Calculated properties

Crystal; Space group; System; Theory; Remark; Result
WSSe; P-3m1; nanosheet, number of layers: 1; optB88-vdW; doubtful: it includes the strain energy of another functional's geometry; heat of formation -0.68 eV atom⁻¹
CaPbTi2O6; Pmm2; -; GGA-PBEsol; -; average high-frequency dielectric constant 5.791